Simulation summary

Al₃Fe₄B₂ in #123, substitutional Sn impurity at the Al site (next to 2 Al, 4 B and 8 Fe), sublattice concentration 1/12; r2SCAN; substitutional energy 3.6 eV
MnSmSi (100) in #129, slab thickness = 7.8 Å; PBEsol; density of states within about 0.2 eV of the Fermi energy 3.459 states/eV per atom; spin polarization ratio near the Fermi energy 77.22 %; maximum site-projected spin moment 5.706 Bohr magnetons
BiAu₅Mg in #123; OFR2; density of states within about 0.4 eV of the Fermi energy 0.363 states/eV per atom
CsRbNbI6 in F-43m; r2SCAN (remark: doubtful: the cell and its end members may not have kept one structure); energy of mixing ΔE_mix (reference states: Cs₂NbI₆ and Rb₂NbI₆, both in space group Fm3̄m) 0.625 meV atom⁻¹
ZnGePAs in #9, substitutional Te impurity at the P site, sublattice concentration 1/8; PET-OMat-S (machine-learned potential); substitutional energy 0.6 eV
GaCo₂Nb₂Sb (110) in #122, slab thickness = 8.2 Å; r2SCAN; E_vac − EF 4.2 eV
ordered PbSnSe₀.₅Te₁.₅ (100) in #12, slab thickness = 14.5 Å; HSE06; calculated Eg 1.1 eV
Ca2Ni3P4 in P-4m2; r2SCAN; unit-cell parameter a 3.879 Å; unit cell dimension c 9.156 Å